Computed values

Crystal & Symmetry & Case & Method & Remark & Result \\
\hline
Y2CuZnAs2O2 & P-4m2 & +2.4% biaxial strain in the (110) plane & DFT (LDA) & - & cell volume per atom 16 Å³ per atom \\
MoCu₃ & No. 225 & - & DFT-PBEsol & without LO-TO splitting & highest-frequency Γ mode without LO–TO splitting 233 cm^-1 \\
ordered Zn₀.₅Cd₀.₅Se & No. 8 & - & DFT-PBEsol & - & ΔHf -0.6 eV atom⁻¹ \\
GeSi₃C₃Sn & No. 8 & +0.5% biaxial strain in the (010) plane & DFT (r2SCAN) & - & cell volume per atom 14 Å³ per atom \\
MgZn₃O₂S₂ & No. 25 & - & DFT (LDA) & - & highest phonon frequency at q = 0 for the cell used in the calculation 590.4 cm^-1 \\
BaCaOsO₆ & No. 143 & - & RPA@r2SCAN & - & ΔHf -2.0 eV atom⁻¹ \\
PtSe & No. 160 & - & DFT (r2SCAN) & - & a-axis lattice constant 10.59 angstrom; lattice constant c 3.571 angstrom; D_calc 11.82 g/cm³; average nearest-neighbour interatomic distance 2.475 angstrom; shortest Se–X distance (X in the first shell) 2.475 angstrom; first-shell Se bond distance (max.) 2.651 angstrom \\
Sc2Co5NiB4 & Cmmm & - & MACE-MPA-0 (machine-learned potential) & - & ΔHf -0.5 eV atom⁻¹ \\
PtRh4Au4 & I4/mmm & - & BEEF-vdW & - & ΔHf 0.2 eV atom⁻¹ \\
MgSnSbBi & No. 160 & - & MS2 & - & theoretical band gap 0.0 eV \\
Rh₂CdCu₃ & No. 65 & on the lattice of Rh2CdZn3 & DFT-PBEsol & - & lowest zone-center optical phonon frequency (negative if imaginary) 78.47 cm^-1 \\
TaNbCo3Cu & R3m & - & DFT-PBEsol & - & cell volume per atom 12 Å³ per atom \\